| Crystal | System | Method | Remark | Result |
|---|---|---|---|---|
| bare Ru(0001) | Pt atom (bonded to 4 C, and to 3 Ru of the surface) of intact adsorbed Pt(MeCp)Me3, coverage 0.99 per nm² | PBEsol ΔSCF on r²SCAN+rVV10 geometries | its lab check passed, but had no case like this; partly dissociated, with a bond stretched by over 18%; its calibration, in a metal, may not carry over; at best metastable, as a reacted form is lower; less sure for a transition metal in a compound | E_B(Pt 4f7/2) (E_F = 0, calibrated to one experimental line) 72.11 eV |
| Ag diffusion along the Σ5(310)[001] symmetric tilt GB in bcc Mo | - | DFT-PBEsol | the same calculation in r2SCAN missed its lab check | E_a along [001], with any defect formation energy included 2.45 eV; E_a along [1-30], with any defect formation energy included 2.62 eV; minimum activation energy over directions, referenced to bulk diffusion -1.35 eV; ΔQ + E_seg for the direction of lowest activation energy, with ΔQ = Q_gb − Q_bulk -2.02 eV |
| gaseous PCl2(NEtMe) | name: dichloro(ethylmethylamino)phosphine | binary-encounter-Bethe (BEB) theory on G0W0 levels//ωB97X-D3(BJ) | not checked against measurements | Maxwellian electron-impact ionization rate coefficient at T_e = 2 eV 5e-16 m³/s; Maxwellian electron-impact ionization rate coefficient at T_e = 3 eV 4.2e-15 m³/s; Maxwellian electron-impact ionization rate coefficient at T_e = 5 eV 2.8e-14 m³/s; Maxwellian electron-impact ionization rate coefficient at T_e = 10 eV 1.5e-13 m³/s |
| aqueous-phase H₃PO₄ attack cleaving the Ge–N linkage of the GeF₃-NH₂ cluster representing an oxidized germanium nitride surface | 3 additional explicit H₂O, etchant at 1 mol L⁻¹, associative reaction path | ωB97M-V/SMD//B3LYP-D4 | this method missed its lab check; the change with temperature is unreliable | free energy of activation ΔG_act (80 °C, max. rise from reactants or any prior minimum) 91.2 kJ mol⁻¹; common logarithm of the transition-state theory (TST) rate per bond per second in 1 molar etchant at 80 °C -0.6; free energy of activation ΔG_act (160 °C, max. rise from reactants or any prior minimum) 91.9 kJ mol⁻¹; common logarithm of the transition-state theory (TST) rate per bond per second in 1 molar etchant at 160 °C 1.9 |
| amorphous In-Zn-O with In:Zn = 2:1 | O atom (of a hydroxyl; neighbours Zn at 2.05 Å (which has 4 O), In at 2.21 Å (5 O), In at 2.26 Å (4 O); H at 0.975 Å; 0.97 Å from the defect) at interstitial H (charge -1; as a hydroxyl; nearest metals Zn at 2.5 Å, Zn at 2.6 Å, Zn at 2.6 Å, In at 2.7 Å and In at 2.8 Å) | DFT (r2SCAN) | not checked against measurements; a learned potential made the glass; it may ionize in a larger cell; metals trap two of the electrons, and in HSE06 such forms are almost never as stable as charge +1; without the cell's charged background, about 0.2 eV higher per unit of positive charge; with the core hole its sign may differ | initial-state O 1s core-level binding energy shift relative to the O average in the defect-free film 1.06 eV; defect-induced initial-state shift in the O 1s binding energy of the same atom 0.40 eV |
| amorphous In-Zn-O with In:Zn = 1:1 | Zn atom (bonded to 4 O; 3.26 Å from the defect) at an O vacancy holding two H (charge 0; as two H on metals; the missing O was bonded to 3 In and 1 Zn; nearest metals Zn at 1.9 Å, In at 2.1 Å, In at 2.2 Å, In at 2.8 Å and In at 3.0 Å) | HSE06 on r²SCAN geometries | such values missed their lab check; a learned potential made the glass | ⁶⁷Zn quadrupole coupling constant (C_Q) 26.8 MHz |
| pristine Rh(111) | ordered monolayer of the thiol C11H24OS (R-SH → RS* + ½ H2, R = 11-hydroxyundecyl), packing density 5.36 molecules/nm², 1 per supercell | rev-vdW-DF2 | this kind of calculation missed its lab check; such changes were mostly too negative | work function shift ΔΦ on coating -2.26 eV |
| alpha-AlF₃ (01-12), 5-fold coordinated site | reaction Al(tfac)2* + F* + Htfac(g) → Al(tfac)3* + HF(g) (tfac = trifluoroacetylacetonate) at a top Al atom (originally bonded to 5 F), simulation cell with a 1.92 nm² cross-section parallel to the surface | r²SCAN+rVV10 | not checked against measurements; a state may be metastable; crowded by its periodic images | ligand-uptake reaction energy 1.43 eV |